Calculated properties

## Ta₄WMo (space group P4/mmm)
r2SCAN+SOC results
cell volume per atom: 17.2 Å3/atom

## BaSrY₂F₁₀ (space group C2/m)
MS1 results
calculated band gap: 7.00 eV

## Ni₆HfGe₄ (space group P-6m2), neutral Ni vacancy (V_{Ni}) (11-fold site), 33-atom cell
DFT (PBEsol) results
DOS near E_F (about ±0.4 eV): 0.520 states/eV per atom

## TiAu₂ (space group I4/mmm), substitutional Rh on the Ti site (Rh_{Ti}), 1 in 9
DFT-LDA results
DOS near E_F (about ±0.4 eV): 0.807 states/eV per atom
largest local spin magnetic moment μ_spin: 0.002 μB